DFT results

DFT (PBEsol) run on ZrAlB₄ (Pmmm, No. 47), (001) biaxial strain, ε = +1% finished: electronic density of states near the Fermi level (within about 0.2 eV) = 0.164 states/eV per atom, E(ε) − E(0) = 2.749 meV per atom, mean in-plane stress σ_∥ (positive = tensile) = 4.841 GPa